Calculated properties

Crystal  Space group  Method  Calculated Eg [eV]
BaMg2S3  Immm  GW (G0W0 from r2SCAN)  3.8
K2Pu2SnS6  C2/m  r2SCAN+rVV10  0.1